crystal & symmetry & case & theory & mean distance to the nearest neighbour [Å] & distance between the film's outermost nuclei [Å] & shortest distance between two atoms [Å] \\
\hline
Nb₅V (100) & C2/m, #12 & 4.8 Å thick film & r²SCAN & 2.666 & 2.817 & 2.649 \\
V₂W₅ (001) & C2/m, #12 & 13.7 Å thick film & r²SCAN & 2.620 & 12.49 & 2.505 \\